Calculated properties

* amorphous SiO2 surface with an OH density of 4.1 nm⁻², reaction [C2H3O2]* + CoCp2 → C5H5* + [C2H3O2]Co(C5H5) (CoCp2 = bis(cyclopentadienyl)cobalt) at a full inhibitor layer of acetic acid (bound by AcOH + OH* → C2H3O2* + H2O; 3.4 per nm²), surface cell area 1.45 nm², p = 10 Pa: transition-state theory on rev-vdW-DF2//r²SCAN+rVV10 (remark: not checked against measurements; a higher saddle may lie on the way; from a constrained structure, not a true saddle; one patch of a glass that a learned potential made; the slab has a lower form; with estimated vibrations) log10 of the rate constant of the reaction from the adsorbed state in s⁻¹ (250 °C) -3.9